Calculated properties

transition-state theory on rev-vdW-DF2//r2SCAN+rVV10 gives the reaction O-Ni(acac)* + H2O → O-Ni(OH)* + Hacac (co-reactant's ligand exchange; following O-H* + Ni(acac)2 → O-Ni(acac)* + Hacac; the grafted Ni is bonded to one O and one OH of the surface) on α-cristobalite SiO2(101) with 4.9 single silanols per nm² (1.63 nm² cell) (remark: r2SCAN+rVV10 missed its lab check on barriers; the products lie above the transition state; the saddle may be that of another motion) a log10 of the gas-surface reaction rate in s⁻¹ per free site at a reactant gas pressure of 1 Torr and 100 °C of -11.4, a log10 of the gas-surface reaction rate in s⁻¹ per free site at a reactant gas pressure of 1 Torr and 200 °C of -8.5, a log10 of the gas-surface reaction rate in s⁻¹ per free site at a reactant gas pressure of 1 Torr and 300 °C of -6.7, a log10 of the gas-surface reaction rate in s⁻¹ per free site at a reactant gas pressure of 1 Torr and 400 °C of -5.3, a log10 of the rate constant in s⁻¹ from the adsorbed state at 100 °C of -8.3 and a log10 of the rate constant in s⁻¹ from the adsorbed state at 200 °C of -3.9.

transition-state theory on ωB97M-V//r2SCAN+rVV10 with a CCSD(T) cluster correction predicts that the reaction Ge-H* + AlMe3 → Ge-AlMe2* + CH4 (ligand exchange on a hydrogen-ended surface) on H-ended Ge(111), one H bonded to each top-layer Ge atom (1.25 nm² surface cell) (remark: not checked against measurements) has a log10 of the gas-surface reaction rate in s⁻¹ per free site at a reactant gas pressure of 1 Torr and 100 °C of -9.2, a log10 of the gas-surface reaction rate in s⁻¹ per free site at a reactant gas pressure of 1 Torr and 200 °C of -7.3, a log10 of the gas-surface reaction rate in s⁻¹ per free site at a reactant gas pressure of 1 Torr and 300 °C of -6.0, a log10 of the gas-surface reaction rate in s⁻¹ per free site at a reactant gas pressure of 1 Torr and 400 °C of -5.1, a log10 of the rate constant in s⁻¹ from the adsorbed state at 100 °C of -2.8 and a log10 of the rate constant in s⁻¹ from the adsorbed state at 200 °C of 0.2.